DFT (r2SCAN) predicts that Ca2Pt4Ga3Sn (P-4m2, no. 115) has a bulk modulus B of 116 GPa.
r²SCAN+rVV10 predicts that RbY2InSe4 (P-6m2) has an atomic volume of 29.1 Å³ per atom.
hybrid DFT (HSE06) gives NbVMoO6 (C2/c, no. 15) a largest sphere-integrated V moment magnitude of 1.50 Bohr magnetons and a largest sphere-integrated Mo moment magnitude of 1.16 Bohr magnetons.
DFT (r2SCAN) predicts that Sr2IrZn2 (C2/m, no. 12) has an iridium 5d occupation number per atom of 8.8, a mean energy of the filled iridium 5d states measured from the Fermi level of -1.98 eV, a zinc 3d occupation number per atom of 10 and a mean energy of the filled zinc 3d states measured from the Fermi level of -7.36 eV.
r²SCAN+U gives Ra4CaCu2O6(CO3) (Amm2) (remark: Its Cu is formally divalent, but has no moment here. Opposed spins weren't tried, and may lie lower and have a far wider gap, so this state and its values may be false) a Vzz(Ra) of -18.3 ×10²¹ V/m², a radium electric field gradient (EFG) asymmetry parameter of 0.40, a Vzz(Ca) of 1.52 ×10²¹ V/m², a calcium electric field gradient (EFG) asymmetry parameter of 0.52, a modulus of the calcium nuclear quadrupole coupling e²Qq/h of 1.50 MHz and a max. NQR freq. (Ca) of 0.312 MHz.
r²SCAN+rVV10 shifted to the HSE06 gap gives C14H12Br2O2 (C2/c, no. 15) a threshold energy for direct absorption of 1 per micrometer of 4.87 eV, a calculated absorption onset relative to the band gap of 0.01 eV, a threshold energy for direct absorption of 10 per micrometer of 4.93 eV, a direct contribution to the absorption coefficient at 589 nm of 0.00 per μm and an ideal solar conversion efficiency of a 0.5 micron thick PV cell without phonon-assisted absorption of 0.0 %.
r²SCAN+rVV10 gives Ca(PF6)2 (P-4m2, no. 115) an E above hull of 21 meV per atom, an energy of cohesion of 4.45 eV atom⁻¹ and a ρ_calc of 2.88 g/cc.
r²SCAN+U predicts that Rb2YPuO6 (Fm-3m, no. 225) has a largest spin magnetic moment in an atom-centered sphere of 1.27 Bohr magnetons.
DFT (r2SCAN) predicts that Na2DyMoO4(PO4) (Ibca, no. 73) has a b-axis hole mass mh,b of 10 m_0, a hole effective mass along the a axis of 13 m_0 and a hole effective mass along the c axis of 17 m_0.
DFT (r2SCAN) predicts that TlReF6 (C2/m, no. 12) has a hydrostatic pressure coefficient of the energy gap of -43.5 meV/GPa, a calculated V(dE_g/dV) of 0.87 eV, a calculated direct-gap volume deformation potential aV of 0.50 eV, a d ln μ/d ln V of the magnetic moment μ of 0.03 and a bulk modulus under hydrostatic loading of 20.1 GPa.
DFT (r2SCAN) predicts that PdPt5As (P4/mmm) has an average interband ε₂ between 800 and 2500 nm of 43.
DFT (r2SCAN) predicts that LaCo2Zn (R3m, no. 160) has a zinc 3d occupation number per atom of 9.9 and a mean energy of the filled zinc 3d states measured from the Fermi level of -7.46 eV.
r²SCAN+rVV10 predicts that Ce2BiN (P4/nmm, no. 129) has a magnetic moment at the Bi site of -0.04 Bohr magnetons and a magnetic moment at the N site of -0.06 Bohr magnetons.
DFT (r2SCAN) predicts that MnCoB (Pnma) has an average Mn Bader charge of 0.79 e, an average Co Bader charge of -0.06 e and an average B Bader charge of -0.74 e.
DFT (r2SCAN) predicts that Rh7Pt5 (C2/m, no. 12) has a bulk modulus B of 279 GPa.
DFT (r2SCAN) gives TiFe4Ga3 (Pmmm, no. 47) a nearest-neighbour Fe–Fe distance of 2.61 Å, a minimum iron–gallium bond distance d_min of 2.62 Å, a nearest-neighbour Ga–Ga distance of 2.64 Å and a minimum titanium–gallium bond distance d_min of 2.66 Å.